Computed values

Au-Pd compound AuPd₄ in R3̄m by RPA@r2SCAN → ΔH_f 0.0 eV/atom
Pt-Ag compound Pt₂Ag₃ in I4/mmm by r2SCAN → ΔH_f 0.0 eV/atom
C₄MnNS₅ in C2/c by rVV10 → ΔH_f 0.4 eV/atom
rubidium potassium zirconium chloride (RbKZrCl₆) in I4̄ by HSE06 → ΔH_f -2.1 eV/atom
iron(III) vanadate (FeVO₄) in Cmmm by PBEsol (remark: doubtful) → ΔH_f -1.9 eV/atom; vs expt.: FeVO4 (P-1): formation enthalpy -277.72 kcal/mol (298 K)
NbSiC₂ in Pmc2₁ by HSE06 (remark: doubtful: it includes the strain energy of another functional's geometry) → ΔH_f 0.1 eV/atom
Ni-Pd-In-Bi compound Ni₃PdInBi in P6̄m2 by PET-OMat-S (machine-learned potential) → ΔH_f 0.1 eV/atom
MoTaS₂Se₂ in P6̄m2 by MACE-MPA-0 (machine-learned potential) (remark: doubtful: it includes the strain energy of another functional's geometry) → ΔH_f -0.9 eV/atom